Compound & Space group & Method & Result \\
\hline
Al2 Fe2 Si1 Te2 & C2/m & r2SCAN meta-GGA & volume 20.5 Å³/atom \\
Zn2Ga9AlSiAs2Te11Se2 & P1 & r²SCAN+rVV10 & density 5.27 g/cm³; energy above competing phases 52 meV/atom; cohesive energy 3.22 eV/atom \\
PdS$_2$ (palladium disulfide) & P2$_1$/c & HSE06 hybrid DFT & calculated least direct gap 1.93 eV \\
B1 Hg1 S1 & R$\bar{3}$m & r²SCAN+rVV10 & spin polarisation of the current, negative for the minority spin 0.00 %; root-mean-square Fermi velocity 8.26 10⁵ m/s; lowest plasma frequency of any direction 0.96 eV; resistivity times mean free path 36.6 10⁻¹⁶ Ω m²; resistivity times mean free path, along the best axis 25.6 10⁻¹⁶ Ω m²; resistivity times mean free path, along the worst axis 260.4 10⁻¹⁶ Ω m² \\